1. InGaNAs (R3m): DFT-PBE (remark: doubtful) density of states within about 0.2 eV of the Fermi level 0.312 states/eV per atom, mean Fermi velocity 3.628 10⁵ m/s
2. ScGeInTe4 (I-4m2): BLYP density of states within about 0.2 eV of the Fermi level 0.425 states/eV per atom
3. Mo2GaC MAX phase (P63/mmc), +1.5% biaxial strain in the (0001) plane: DFT (LDA) density of states within about 0.2 eV of the Fermi level 0.572 states/eV per atom
4. TaWS2Se2 (P-6m2): PBE+D3(BJ) density of states within about 0.2 eV of the Fermi level 0.450 states/eV per atom